The model's 8 O atoms bonded to three Zr in the amorphous Hf0.5Zr0.5O2 in a stack of amorphous Hf0.5Zr0.5O2 film on amorphous SiO2 was studied in PBEsol on HSE06 geometries (remark: atoms' shifts narrowly missed their lab check; one small model of the interface), where its site-averaged O 1s XPS binding energy shift from the mean peak position inside the amorphous Hf0.5Zr0.5O2 (initial-state approximation) equals -0.13 eV, its minimum initial-state ΔBE(O 1s) vs. mean line in the a-Hf0.5Zr0.5O2 interior equals -0.32 eV and its maximum initial-state O 1s core-level shift relative to the mean line inside the amorphous Hf0.5Zr0.5O2 equals 0.28 eV. An In atom (bonded to 5 O; to 6 O without the defect; 2.31 Å from the defect) at an O vacancy (charge +2; the missing O was bonded to 2 In and 2 Ga; nearest metals Ga at 2.3 Å, In at 2.3 Å, Ga at 2.6 Å, In at 2.6 Å and In at 3.4 Å) in amorphous In-Ga-Zn-O (In:Ga:Zn = 4:2:3) was studied in HSE06 on r2SCAN geometries (remark: such values missed their lab check, which had only other elements; a learned potential made the glass), where its indium-115 quadrupolar coupling C_Q equals -107 MHz.